crystal; symmetry; theory; formation energy [eV per atom]
orthorhombic B2HfTa; Amm2; DFT-r2SCAN; -0.83